crystal	symmetry	method	remark	enthalpy of mixing ΔH_mix from the F-43m end members GaP and BP [meV atom⁻¹]
B1 Ga1 P2	P-4m2, No. 115	GGA-PBEsol	doubtful: the cell and its end members may not have kept one structure	217.9